Computed values

gadolinium aluminum silicide (GdAl₂Si₂) (#164), (101̄2) surface by DFT-r2SCAN → specific surface energy 0.90 J m-2
intermetallic Th₅Rh₂(100) slab (#15) by DFT-r2SCAN → specific surface energy 1.27 J m-2